DFT results

compound; space group; method; remark; result
FeBaF6; R-3m; r²SCAN+U; -; D_calc 4.57 g/cm^3
CuMgLaP2; P3m1; r2SCAN; -; "me* (DOS) 1.6 m₀; effective density of states in the conduction band at room temperature 5.2e+19 cm⁻³; E_CB2 − E_CB1 1.26 eV; mh* 0.53 m₀; density-of-states mass md* for holes 1.0 m₀; effective density of states at the valence band edge at room temperature 2.5e+19 cm⁻³"
InCmCl6; C2; r²SCAN+rVV10 shifted to the HSE06 gap; -; "static index of refraction (electronic only) 1.80; ε_inf 3.24; n(589 nm) 1.83; long-wavelength birefringence 0.036; birefringence at 589 nm 0.040; Abbe value 34"
Ce2AgP2N; C2/m; r2SCAN; -; "number of electrons in occupied 3p states per P atom 3.7; occupied P 3p band centre relative to EF -2.94 eV; number of electrons in occupied 2p states per N atom 3.7; occupied N 2p band centre relative to EF -2.87 eV"
Zn3Cu7La2; P2/m; r2SCAN; -; "lightness (L*) 81; CIELAB a* (+ red, − green) 8; CIE 1976 b* coordinate 13; CIELAB chroma 15"
Pt6PdMg; P4/mmm; r2SCAN; -; density of states at the Fermi level with spin-orbit coupling 1.15 per eV per atom
Ga4Pd3RhLa2; P-4m2; r2SCAN; -; "La 5d partial density of states at the Fermi level per eV per La atom 0.90; La 4f partial density of states at the Fermi level per eV per La atom 0.11; Rh 4d partial density of states at the Fermi level per eV per Rh atom 0.61; Pd 4d partial density of states at the Fermi level per eV per Pd atom 0.25; Ga 4s partial density of states at the Fermi level per eV per Ga atom 0.051; Ga 4p partial density of states at the Fermi level per eV per Ga atom 0.63"
Ti3SnB; P63/mmc; r2SCAN; -; density of electronic states at εF 0.43 per eV per atom
SnGeSi2; I-42d; r²SCAN shifted to the HSE06 gap; -; "refractive index at 589 nm (E ⊥ c) 4.63; refractive index n in the crystallographic c direction at λ = 589 nm 4.62"
Al5La4Br2; Cmmm; r2SCAN; metallic, and in good metals electrons carry most of the heat; "bulk modulus divided by modulus of rigidity 1.42; compressional wave velocity 4.59 km/s; vt 2.77 km/s; mean sound velocity vm 3.06 km/s; Debye temperature TD 300 K; minimal lattice thermal conductivity (k_min) 0.61 W m⁻¹ K⁻¹"
MnCuAg2O4; P2/m; r²SCAN+U; -; 46 component of the elastic stiffness tensor in Voigt notation 0.3 GPa
ZnFr4P2; R-3m; r²SCAN+rVV10; -; "nearest-neighbour Zn–P distance 2.20 Å; nearest-neighbour Fr–P distance 3.56 Å"
SmPdAl; Pnma; r2SCAN; -; volume 20.5 A^3/atom
Sr4GeI4; C2/m; r²SCAN+rVV10 shifted to the HSE06 gap; -; "calculated onset energy in excess of the band gap Eg 0.11 eV; direct absorption edge (α = 10 μm⁻¹) 1.97 eV; α_direct at λ = 589 nm 14 per μm; ideal solar cell efficiency for a 0.5 μm thick absorber with direct absorption only 26.2 %"
GaCuNaF6; C2/c; r²SCAN+U; -; "number of electrons in occupied 3d states per Cu atom 9.1; centroid of the occupied Cu 3d PDOS (E_VBM = 0) -2.94 eV; number of electrons in occupied 4s states per Ga atom 0.4; centroid of the occupied Ga 4s PDOS (E_VBM = 0) -6.18 eV; number of electrons in occupied 4p states per Ga atom 0.5; centroid of the occupied Ga 4p PDOS (E_VBM = 0) -4.29 eV"
CaCl3F12; R3c; r2SCAN; -; m(Cl) 0.08 Bohr magnetons